HSE06 on r2SCAN geometries predicts that an O atom (bonded to 4 In; 2.86 Å from the defect) at an O vacancy holding two H (charge +2; as one H on metal and a hydroxyl; the missing O was bonded to 2 In and 2 Ga; nearest metals Ga at 2.0 Å, In at 2.2 Å, Ga at 2.2 Å, In at 2.7 Å and Ga at 3.4 Å) in amorphous indium-gallium oxide (3:1 In:Ga) (remark: such values missed their lab check; a learned potential made the glass) has a quadrupole coupling C_Q of ¹⁷O of -2.87 MHz.
scalar-relativistic CCSD(T) predicts that a pair of neutral Co and Re atoms in vacuum (energies in the center-of-mass system, collision at zero impact parameter, lowest state found) (remark: not checked against measurements; lacks spin-orbit coupling, which matters here) has a distance of closest approach (at 10 eV) of 1.487 Å, a distance of closest approach (at 30 eV) of 1.283 Å and a distance of closest approach (at 100 eV) of 1.058 Å.
r2SCAN predicts that an O atom (bonded to 2 In and 2 Zn; 3.74 Å from the defect) at an O vacancy (charge +2; the missing O was bonded to 3 In; nearest metals In at 1.9 Å, In at 2.1 Å, In at 2.6 Å, Zn at 2.9 Å and Zn at 3.3 Å) in amorphous indium-zinc oxide (1:1 In:Zn) (remark: not checked against measurements; a learned potential made the glass; without the cell's charged background, about 0.2 eV higher per unit of positive charge; with the core hole its sign may differ) has an initial-state O 1s binding-energy shift (relative to its element's mean in the defect-free film) of 0.27 eV and an initial-state O 1s binding-energy shift (relative to the same atom without the defect) of -0.03 eV.
r2SCAN+rVV10 predicts that La-doped layered hexagonal Al0.83Sc0.17N (12.5% of cation sites, layers held flat) (cell and ions relaxed to zero stress, single Al34Sc8La6N48 SQS cell) has an effective coordination number of Al of 4.3, a mean bond length of Al of 1.968 Å, an effective coordination number of La of 4.8, a mean bond length of La of 2.363 Å, an effective coordination number of Sc of 4.7 and a mean bond length of Sc of 2.119 Å.